DFT results

Formula	System	Method	Remark	Result
amorphous In-Ga-Zn oxide (In:Ga:Zn = 1:4:1)	Ga atom (bonded to 5 O; to 4 O without the defect; 2.52 Å from the defect) at interstitial H (charge -1; as a hydroxyl; nearest metals Ga at 2.3 Å, Ga at 2.5 Å, Ga at 2.5 Å, Ga at 2.6 Å and Ga at 2.7 Å)	HSE06 on r2SCAN geometries	such values missed their lab check; a learned potential made the glass; it may ionize in a larger cell; metals trap two of the electrons, and in HSE06 such forms are almost never as stable as charge +1	C_Q(⁷¹Ga) 17.9 MHz
a-InGaO (In:Ga = 1:2)	Ga atom (with a share of the trapped electrons; neighbours O at 1.83, 1.90 and 1.96 Å; nearest metal Ga at 2.41 Å; 2.01 Å from the defect) at an O vacancy (charge 0; the missing O was bonded to 3 Ga; nearest metals Ga at 1.6 Å, Ga at 2.0 Å, Ga at 2.1 Å, In at 3.3 Å and Ga at 3.4 Å)	HSE06 on r2SCAN geometries	such values missed their lab check; a learned potential made the glass; includes a lasting rearrangement of the glass	C_Q(⁷¹Ga) -31.7 MHz; EFG tensor asymmetry 0.29
a-GaZnO (Ga:Zn = 5:1)	Ga atom (bonded to 6 O; 3.66 Å from the defect) at an O vacancy holding one H (charge -1; as H on metal; the missing O was bonded to 3 Ga; nearest metals Ga at 1.5 Å, Ga at 1.5 Å, Ga at 1.8 Å, Ga at 3.3 Å and Ga at 3.5 Å)	r²SCAN	such values missed their lab check; a learned potential made the glass; metals trap two of the electrons	C_Q(⁷¹Ga) 26.1 MHz; EFG tensor asymmetry 0.25
amorphous In-Ga oxide (In:Ga = 1:5)	Ga atom (with a share of the trapped electrons; neighbours O at 1.97, 2.00, 2.08 and 2.10 Å; nearest metal Ga at 2.52 Å; 1.55 Å from the defect) at an O vacancy with one H 2.2 Å away (charge -1; as H on metal; the missing O was bonded to 3 Ga; the metals nearest to the vacant site are Ga at 1.5 Å, Ga at 1.6 Å, Ga at 2.2 Å, In at 3.2 Å and Ga at 3.4 Å)	LAK on r2SCAN geometries	such values missed their lab check; a learned potential made the glass; metals trap two of the electrons, and in HSE06 such forms are almost never as stable as charge +1	C_Q(⁷¹Ga) -13.7 MHz; EFG tensor asymmetry 0.52